Simulation summary

Compound & System & Method & Remark & log10(reaction probability per collision from the gas) at 300 °C, site blocking by the layer ignored \\
\hline
the reaction NH3* → NH2* + H* on Mo(110) precovered with 12.5 CO per nm² & 1.12 nm² cell & harmonic transition-state theory on optB88-vdW//rev-vdW-DF2 & the same calculation in rev-vdW-DF2 missed its lab check on clean surfaces' barriers; any barrier to entering the layer is left out & -6.7 \\
reaction Ru(tmm)(CO)3* → Ru(CO)3* + tmm* on Ru(0001) precovered with 10.1 H per nm² & 1.59 nm² cell, tmm: trimethylenemethane & harmonic transition-state theory on rev-vdW-DF2 & this method missed its lab check on clean surfaces' barriers; the search may have missed a lower arrangement of the layer; DFT didn't follow the whole path; may be too fast, as any rise to the separated fragments isn't counted & 0.0 \\
H$_2$O* → OH* + H* on Ir(111) precovered with 13.6 F/nm² & in-plane cell area 1.03 nm² & harmonic transition-state theory on r2SCAN+rVV10//rev-vdW-DF2 & the same calculation in rev-vdW-DF2 missed its lab check on clean surfaces' barriers; any barrier to entering the layer is left out & -1.0 \\
dissociation of adsorbed N$_2$H$_4$ into 2 adsorbed NH$_2$ on Rh(111) at an acac precoverage of 1.3 nm⁻² & 1.57 nm² cell, acac: acetylacetonate & harmonic transition-state theory on optB88-vdW//rev-vdW-DF2 & the same calculation in rev-vdW-DF2 missed its lab check on clean surfaces' barriers; any barrier to entering the layer is left out & 0.0 \\